Pt6Zn3Al2Ga (Cmmm, no. 65)
functional: HSE
E_form: -0.89 eV atom⁻¹

TiCu5 (F-43m), +1.5% uniaxial strain along [110], other dimensions held
functional: HISS
calculated band-gap energy: 0.00 eV

Au5Sn4Bi (P3m1, no. 156)
functional: HSE
density of electronic states g(E) within roughly 0.2 eV on either side of the Fermi level: 0.307 states/eV per atom

MgSc3Au2 (P4/mmm, no. 123)
functional: r²SCAN
ρ_calc: 7.439 g/cc
average nearest-neighbor distance: 2.935 angstrom
unit cell dimension a: 3.458 angstrom
lattice constant c: 10.33 angstrom
average nearest-neighbor distance at the 8-coordinate Au site: 2.940 angstrom

Pt3Cu2Al (Cmmm, no. 65)
functional: HSE
volume per atom: 13.7 Å^3/atom

SrCaSe4 (C2/m)
functional: GGA-PBEsol
Debye temperature ΘD from the average sound velocity: 187.7 K

SnGeO3 (Cmcm, no. 63)
functional: v2-sregTM
calculated direct gap Eg,dir: 0.613 eV

CuGaSi2O6 (R3, no. 146), +1% biaxial strain in the (0001) plane
functional: BLYP
energy difference ΔE with respect to the unstrained lattice: 2.672 meV atom⁻¹
mean in-plane stress (negative in compression): 4.277 GPa